C15 SrPd$_{2}$, at the r2SCAN equilibrium geometry / HSE06 + Boltzmann transport with a constant mean free path (remark: the same calculation in r2SCAN missed its lab check; the mean Hall coefficient's sign depends on the scattering that is assumed) / ordinary Hall coefficient for ω$_{cτ}$ ≪ 1 at 295 K (R$_{H}$ < 0 for electrons): -16.4 ×10⁻¹⁰ m³/C
(0001) surface of β-Si$_{3}$N$_{4}$ bearing 6.0 NH$_{2}$ and 6.0 NH per square nanometer, band of the antisymmetric C-H stretch of CH3 bonded to N (2 modes per cell) at the reacting site after the step N-H* + SiMe2(NMe2)2 → N-SiMe2(NMe2)* + HNMe2, simulation cell of 1.5 nm² / DFT-PBEsol (remark: the product may have lower forms) / mean length of the bonds involved in the stretch: 1.103 Å
low-density amorphous InGaZnO$_{4}$ (4.75 g/cm³), O atom (neighbours Zn at 1.96 Å (which has 4 O), In at 2.28 Å (5 O), In at 2.30 Å (6 O), In at 2.31 Å (3 O); 3.04 Å from the defect) at an O vacancy holding one H (charge -1; as H on metal; the missing O was bonded to 2 In and 1 Zn; nearest metals In at 1.4 Å, In at 2.4 Å, Zn at 2.6 Å, Ga at 3.1 Å and In at 3.7 Å) / DFT (r2SCAN) (remark: not checked against measurements; a learned potential made the glass; metals trap two of the electrons, and in HSE06 such forms are almost never as stable as charge +1; without the cell's charged background, about 0.2 eV higher per unit of positive charge; with the core hole its sign may differ) / initial-state chemical shift of the O 1s binding energy from its mean in the defect-free film: -0.23 eV / O 1s BE shift (initial state only, same atom, defective minus pristine): -0.54 eV
gaseous TiClBr⁻, quartet, anion of: bromochlorotitanium / ωB97X-D3(BJ) (remark: a ground state's spin is unsure; the ion may have a lower form) / zero-point energy E$_{ZP}$: 0.037 eV
reaction Al(CH3CH(CH2)CH3)2(Me-amd)* → Al(CH3CH(CH2)CH3)2* + Me-amd* on Al-terminated θ-CuAl2(001), Me-amd: N,N'-dimethylacetamidinate / r2SCAN+rVV10//rev-vdW-DF2 (remark: this method puts whole depositions too far uphill) / reaction energy at infinite separation of the adsorbed species: 0.37 eV
Cu$_{2}$O(100) with 5.6 bridging OH per 100 Å² (model for the native oxide on copper), H2 adsorbed on a full inhibitor layer of acetylacetone (enol) (bound by Hacac + OH* → C5H7O2* + H2O; 2.8 per nm²), 1.43 nm² periodic slab, gas held at 10 Pa / transition-state theory on r2SCAN+rVV10 (remark: this method missed its lab check on layers' densities and losses) / log10 of the equilibrium fractional coverage by the intact molecule at 250 °C, ignoring reactions: -7.5
hexagonal wurtzite Al$_{0.67}$Sc$_{0.33}$N with a cation-site Be fraction of 8.33% and an anion-site O fraction of 8.33%, 0 GPa, Al$_{28}$Sc$_{16}$Be$_{4}$N$_{44}$O$_{4}$ quasirandom supercell, single configuration, one polar domain / r2SCAN+rVV10 (remark: functionals disagree widely) / clamped-ion e33: -0.47 C/m² / piezoelectric tensor component e33, internal-displacement contribution: 3.02 C/m²
dissociative electron ionisation of an isolated GeHI$_{3}$ molecule giving neutral GeHI$_{2}$, I⁺ and 2 outgoing electrons / ωB97M-V//ωB97X-D3(BJ) (remark: not checked against measurements) / thermochemical threshold at 0 K: 12.75 eV
ZnO:Mg (33.3 cat%), layered hexagonal structure with the layers fixed flat, lattice-matched in plane to wurtzite (0001), biaxially strained by +3%, one SQS supercell (Zn$_{32}$Mg$_{16}$O$_{48}$) / DFT-PBEsol (remark: not checked against measurements) / lattice constant a: 3.342 Å / c: 4.529 Å
TiPt8 [I4/mmm] / RPBE (remark: not checked against measurements) / aa component of the squared intraband plasma frequency, (ħω_p,aa)²: 30.1 eV² / squared Drude plasma frequency (ħω_p)² along c: 34.6 eV²
the gas-phase reaction Zr(NMe2)3(NEt2) → ZrH(NMe2)3 + EtN=CHMe / CCSD(T)//PBE0-D3(BJ) (remark: not checked against measurements) / 298 K reaction enthalpy: 173.1 kJ/mol
the gas-phase dissociative ionization e⁻ + GaF3(CO) → GaF2(CO) + F⁺ + 2 e⁻ / PBE0-D3(BJ)//ωB97X-D3(BJ) (remark: not checked against measurements) / thermochemical threshold at 0 K: 22.68 eV
RhH(PF3)2 adsorbed on Al/Rh-terminated RhAl(110) / r2SCAN+rVV10//rev-vdW-DF2 (remark: the same calculation in rev-vdW-DF2 missed its lab check) / ΔE$_{form}$ (ref. Rh(s), HF(g), PH$_{3}$(g), H$_{2}$(g)): -6.32 eV
(2×1)-reconstructed Si(100) surface with each dimer atom capped by one F, surface Si atom (bonded to F and 2 Si, and to F of the adsorbate; 1.4 Å below the adsorbate-free surface's top heavy atom; one of 2 alike) beside reacted F2 (split into 2 × F (on Si)), coverage = 0.85/nm2 / HSE06 ΔSCF on r2SCAN+rVV10 geometries (remark: other products may be lower) / Si 2p3/2 core-electron binding energy (CEBE) from the adsorbate-free substrate's vacuum level on a scale anchored to one measured line: 107.91 eV / XPS chemical shift of Si 2p3/2 from the substrate component: 2.19 eV
Sr-substituted ZnO in the zinc blende structure, with a Sr cation site fraction of 16.7%, fully relaxed Zn$_{40}$Sr$_{8}$O$_{48}$ supercell, one special quasi-random structure / HSE06 on r2SCAN+rVV10 geometries (remark: not checked against measurements) / ΔE relative to wurtzite: 36.6 meV per formula unit
clean Cu(111) surface, reaction HfI4 → HfI3* + I* at a full inhibitor layer of butanethiol (bound by BuSH → C4H9S* + ½ H2; 6.1 per nm²), less one molecule per cell,, supercell area of 1.48 nm² / r2SCAN+rVV10 (remark: not checked against measurements; includes a rearrangement of the surface; the inhibitors move aside, over an unknown barrier) / final-state energy with products adsorbed, relative to reactants at infinite separation: -0.24 eV